Computed values

formula & case & functional & remark & hafnium 4f7/2 core-electron binding energy shift (ΔCEBE) from the same level in the substrate [eV] & Hf 4f7/2 XPS shift due to initial-state effects, measured from the substrate's own peak [eV] & final-state contribution to the Hf 4f7/2 core-level shift relative to the substrate peak [eV] \\
\hline
HfO2(001) (monoclinic, clean surface) & surface Hf atom (bonded to 5 O, and to S of the adsorbate; 0.8 Å below the adsorbate-free surface's top heavy atom) beside intact adsorbed EtSH, coverage 0.95 per nm² & r2SCAN ΔSCF on r2SCAN+rVV10 geometries & its lab check passed, but had no case like this; the surface is metastable, as it has a lower form; at best metastable, as a reacted form is lower; less sure for a transition metal in a compound & -0.07 & -0.12 & 0.05 \\